Calculated properties

Crystal  Case  Theory  Remark  Result
the aqueous cleavage of the Si-O bond of SiF-O at a corner of the prism Si6O9, on the edge between its two triangles, whose other corners bear H (a cluster model of SiO2) by OH⁻  3 further explicit waters, etchant at 1 mol/L, associative path  ωB97M-V/SMD//B3LYP-D4  this method missed its lab check  reactant complex (RC) electronic energy relative to infinitely separated reactants -23.6 kJ/mol; electronic energy of TS1 (Si–O bond formation and H transfer) relative to the separated reactants -19.9 kJ/mol; electronic energy of the adduct intermediate relative to the separated reactants -129.3 kJ/mol; E_el(TS2, Si–O cleavage) − E_el(separated reactants) -79.5 kJ/mol; electronic energy of the post-reaction complex with respect to the separated reactants -116.1 kJ/mol
aqueous Si–Si bond cleavage in Si(SiH3)3-SiH3 (a cluster model of silicon) by H2O with the assistance of H3PO4  associative pathway, 3 additional explicit waters, etchant concentration 1 mol/L  ωB97M-V/SMD//B3LYP-D4  this method missed its lab check  reactant complex (RC) electronic energy relative to infinitely separated reactants -29.9 kJ/mol; TS1 electronic energy relative to infinitely separated reactants (Si-O bond forming, 2 H transfers) 105.3 kJ/mol; electronic energy of intermediate 1 (adduct) referenced to the infinitely separated reactants 101.4 kJ/mol; E_el(TS2, Si–Si breaking) − E_el(separated reactants) 124.2 kJ/mol; ΔE_elec of INT2 (bond broken, new group on the center) vs. separated reactants 112.3 kJ/mol; ΔE_elec of the third TS (2 H transfers) relative to the isolated reactants 117.6 kJ/mol
water attack on cluster-modeled ScN (ScF2(H2O)-NHSc(OH)2(H2O)) with Sc-N bond rupture in aqueous solution  hydrolysis in pure water, 3 additional explicit water molecules  ωB97M-V/SMD//B3LYP-D4  this method missed its lab check; includes the metal's uptake of water; the metal may hold too few waters; forms with a further bridge, which can be much lower, were left out  reactant complex (RC) electronic energy relative to infinitely separated reactants -147.4 kJ/mol; electronic energy of the transition state relative to the separated reactants (Sc-N breaks and H transfer) -94.5 kJ/mol; electronic energy of the post-reaction complex with respect to the separated reactants -198.8 kJ/mol
H3PO4 attack on a Ge(SiH3)3-OH cluster representing SiGe with Ge–O bond rupture in aqueous medium  with 3 extra water molecules treated explicitly, 1 mol L⁻¹ etchant, direct pathway involving no adduct  ωB97M-V/SMD//B3LYP-D4  this method missed its lab check  reactant complex (RC) electronic energy relative to infinitely separated reactants -47.5 kJ/mol; electronic energy of the transition state relative to the separated reactants (Ge-O forms, Ge-O breaks and 2 H transfers) -11.1 kJ/mol; electronic energy of the post-reaction complex with respect to the separated reactants -69.3 kJ/mol
hydrolytic cleavage of the germanium–silicon bond of the SiGe model compound Ge(SiH3)2(OH)-SiH3 facilitated by aqueous H3PO4  with 3 extra water molecules treated explicitly, 1 mol L⁻¹ etchant, direct pathway involving no adduct  ωB97M-V/SMD//B3LYP-D4  this method missed its lab check  reactant complex (RC) electronic energy relative to infinitely separated reactants -39.5 kJ/mol; electronic energy of the transition state in which Ge-O forms, Ge-Si breaks and 2 H are transferred, measured from the separated reactants 133.2 kJ/mol; electronic energy of the post-reaction complex with respect to the separated reactants -52.3 kJ/mol